Q: What does r2SCAN give for MgAgIn (F-43m)?
A: The theoretical bandgap is 0.0 eV.

Q: What does r2SCAN give for LaSbS (P4/nmm, No. 129)?
A: The formation energy is -1.8 eV/atom.

Task: estimate the r2SCAN result for LiCaYF6 (C2/c).
Answer: volume 13 Å^3/atom

Q: What does PBE give for Sr3Cr2H2O5 (I4/mmm, No. 139)?
A: The volume is 13 Å^3/atom.